CrPt2Ni2 (C2/m) / SevenNet-0 (machine-learned potential) (remark: not the ground state) / shear modulus (VRH average) 49.73 GPa / Young's modulus (Voigt–Reuss–Hill average) 138.9 GPa / Poisson's ratio (Voigt–Reuss–Hill average) 0.396 / polycrystalline P-wave velocity 4.485 km s⁻¹ / S-wave velocity of the polycrystalline material 1.861 km s⁻¹ / Debye temperature ΘD from the average sound velocity 267.0 K
Ga2ZnGeO6 (R3) / SevenNet-0 (machine-learned potential) / shear modulus (VRH average) 63.44 GPa / Young's modulus (Voigt–Reuss–Hill average) 170.7 GPa / stiffness matrix element C11 318.4 GPa / stiffness matrix element C12 164.8 GPa / stiffness matrix element C13 105.8 GPa / stiffness matrix element C33 284.1 GPa
CdZnPb2As4 (I-4) / PET-OMAD-S (machine-learned potential) / shear modulus (VRH average) 20.46 GPa / Young's modulus (Voigt–Reuss–Hill average) 53.74 GPa / stiffness matrix element C11 65.44 GPa / stiffness matrix element C12 38.47 GPa / stiffness matrix element C13 39.25 GPa / stiffness matrix element C33 67.07 GPa
W2AlSb3 (P-4m2) / MACE-MPA-0 (machine-learned potential) (remark: doubtful: the cell is unstable against strain in DFT) / shear modulus (VRH average) 37.89 GPa / Young's modulus (Voigt–Reuss–Hill average) 104.5 GPa / stiffness matrix element C11 174.2 GPa / stiffness matrix element C12 165.7 GPa / stiffness matrix element C13 100.9 GPa / stiffness matrix element C33 219.5 GPa
Co3CuAl2 (P4mm) / MACE-MPA-0 (machine-learned potential) / shear modulus (VRH average) 70.08 GPa / Young's modulus (Voigt–Reuss–Hill average) 182.7 GPa / stiffness matrix element C11 202.7 GPa / stiffness matrix element C12 113.9 GPa / stiffness matrix element C13 142.5 GPa / stiffness matrix element C33 193.8 GPa
Hg4CdSe4Te (Imm2) / PBEsol / shear modulus (VRH average) 14.05 GPa / Young's modulus (Voigt–Reuss–Hill average) 38.48 GPa / Poisson's ratio (Voigt–Reuss–Hill average) 0.370 / polycrystalline P-wave velocity 2.997 km s⁻¹ / S-wave velocity of the polycrystalline material 1.363 km s⁻¹ / Debye temperature ΘD from the average sound velocity 147.5 K
K2SeSO8 (P1) / MACE-MPA-0 (machine-learned potential) / shear modulus (VRH average) 7.55 GPa / Young's modulus (Voigt–Reuss–Hill average) 19.76 GPa / highest Γ-point phonon frequency of the simulation cell 1169 cm^-1 / energy of mixing ΔE_mix (reference states: KSO4 and KSeO4, both in space group P-1) 2.159 meV atom⁻¹ / Poisson's ratio (Voigt–Reuss–Hill average) 0.309 / polycrystalline P-wave velocity 3.307 km s⁻¹
Zr2VCr (R-3m) / r²SCAN (remark: doubtful) / shear modulus (VRH average) 43.26 GPa / Young's modulus (Voigt–Reuss–Hill average) 112.2 GPa / stiffness matrix element C11 151.2 GPa / stiffness matrix element C12 67.32 GPa / stiffness matrix element C13 58.21 GPa / stiffness matrix element C33 160.7 GPa
SrNb2O6 (C2/m) / MACE-MPA-0 (machine-learned potential) / shear modulus (VRH average) 39.92 GPa / Young's modulus (Voigt–Reuss–Hill average) 103.6 GPa / Poisson's ratio (Voigt–Reuss–Hill average) 0.297 / polycrystalline P-wave velocity 5.569 km s⁻¹ / S-wave velocity of the polycrystalline material 2.991 km s⁻¹ / Debye temperature ΘD from the average sound velocity 400.7 K
Al4P2AsSb (Pmm2) / PET-MAD-S 1.6 (machine-learned potential) / shear modulus (VRH average) 38.86 GPa / Young's modulus (Voigt–Reuss–Hill average) 97.72 GPa / Poisson's ratio (Voigt–Reuss–Hill average) 0.257 / empirically estimated Vickers hardness 5.868 GPa / polycrystalline P-wave velocity 6.018 km s⁻¹ / S-wave velocity of the polycrystalline material 3.440 km s⁻¹
Cd2SnGeP4 (I-4) / MACE-MPA-0+D3(BJ) (machine-learned potential) / shear modulus (VRH average) 22.40 GPa / Young's modulus (Voigt–Reuss–Hill average) 61.08 GPa / stiffness matrix element C11 98.25 GPa / stiffness matrix element C12 68.98 GPa / stiffness matrix element C13 64.08 GPa / stiffness matrix element C33 84.55 GPa
MgGa2Se4 (P-42m) / PBEsol / shear modulus (VRH average) 19.42 GPa / Young's modulus (Voigt–Reuss–Hill average) 50.22 GPa / stiffness matrix element C11 62.36 GPa / stiffness matrix element C12 45.29 GPa / stiffness matrix element C13 26.95 GPa